* ordered ZnSe0.25S0.75 (No. 215), titanium interstitial defect, an ordered alloy, in the growth that favours it most, with chemical potentials relative to the elements of -1.35 eV for Ti: r²SCAN with HSE06 band edges (remark: a lower state may be missing; not checked against measurements) formation energy with Fermi level at valence band top (charge +2) -0.41 eV, formation energy with Fermi level at valence band top (charge +1) 1.30 eV, formation energy with Fermi level at valence band top (charge -2) 11.07 eV, formation energy with Fermi level in mid gap 2.62 eV
* hexagonal La2O3 (P-3m1), interstitial N, with the pure elements as reservoirs: HSE06 hybrid DFT (remark: a lower state may be missing; not checked against measurements) formation energy with Fermi level at valence band top (charge +2) -0.27 eV
* ordered In0.125Al0.875N (No. 8), boron atom occupying an indium lattice site, an ordered alloy, with chemical potentials relative to the elements of -2.55 eV for B and 0 eV for In: r²SCAN with HSE06 band edges + a polaron self-interaction correction (remark: not checked against measurements) formation energy with Fermi level at valence band top (charge +1) 0.38 eV
* rhombohedral BaO3Ti (No. 160), palladium atom occupying a titanium lattice site, in the growth that favours it most, with chemical potentials relative to the elements of -0.08 eV for Pd and -8.65 eV for Ti: r²SCAN with HSE06 band edges (remark: not converged with the cell's size; a lower state may be missing; not checked against measurements) formation energy with Fermi level at valence band top (charge -4) 12.05 eV
* alpha-Ga2O3 (No. 167), silver interstitial defect, in the growth that favours it most, with chemical potentials relative to the elements of 0 eV for Ag: r²SCAN with HSE06 band edges (remark: a lower state may be missing; an unsure finite-size correction; the guest may have taken a host atom's site; not checked against measurements) formation energy with Fermi level at valence band top (charge +5) -1.48 eV
* ordered In0.75Al0.25As (No. 215), vanadium atom occupying an indium lattice site, an ordered alloy, in the growth that favours it most, with chemical potentials relative to the elements of -1.36 eV for V and -0.72 eV for In: r²SCAN+rVV10 with HSE06 band edges (remark: the defect may not keep this charge in a larger cell; not checked against measurements) formation energy with Fermi level at valence band top (charge +2) 1.61 eV
* CuAu-I Ga0.5Al0.5As, palladium interstitial defect, an ordered alloy, in the growth that favours it most, with chemical potentials relative to the elements of -0.75 eV for Pd: r²SCAN with HSE06 band edges (remark: a lower state may be missing; the defect may not keep this charge in a larger cell; an unsure finite-size correction; not checked against measurements) formation energy with Fermi level at valence band top (charge +3) 2.52 eV
* ordered inverse spinel O4SnZn2 (No. 91), beryllium atom occupying a zinc lattice site, on the 4a site with 6 O neighbours at a mean 2.13 Å, in the growth that favours it most, with chemical potentials relative to the elements of -3.15 eV for Be and -0.48 eV for Zn: r²SCAN with HSE06 band edges + a polaron self-interaction correction (remark: not checked against measurements) formation energy with Fermi level at valence band top (charge +1) 0.42 eV
* InAl3As4 (P-43m), interstitial W, an ordered alloy, in the growth that favours it most, with chemical potentials relative to the elements of 0 eV for W: r²SCAN with HSE06 band edges (remark: a lower state may be missing; the defect may not keep this charge in a larger cell; an unsure finite-size correction; not checked against measurements) formation energy with Fermi level at valence band top (charge +4) 3.66 eV
* rhombohedral Sb2Te3, nickel interstitial defect, in the growth that favours it most, with chemical potentials relative to the elements of -0.5 eV for Ni: r²SCAN+rVV10 with HSE06 band edges (remark: an unsure finite-size correction; a lower state may be missing; the defect may not keep this charge in a larger cell; not checked against measurements) formation energy with Fermi level at valence band top (charge +3) 1.91 eV, formation energy with Fermi level at valence band top (charge +2) 1.52 eV
* rhombohedral LaAlO3 (R-3c), interstitial Mo, with the pure elements as reservoirs: HSE06 hybrid DFT (remark: a lower state may be missing; a hybrid suits this metal reservoir poorly; not checked against measurements) formation energy with Fermi level at valence band top (charge -2) 19.86 eV
* 2H-MoSe2 (No. 194), platinum interstitial defect, in the growth that favours it most, with chemical potentials relative to the elements of -0.12 eV for Pt: r²SCAN+rVV10 with HSE06 band edges (remark: a lower state may be missing; not checked against measurements) formation energy with Fermi level at valence band top (charge 0) 2.08 eV, formation energy with Fermi level at valence band top (charge -1) 4.01 eV, formation energy with Fermi level in mid gap 2.08 eV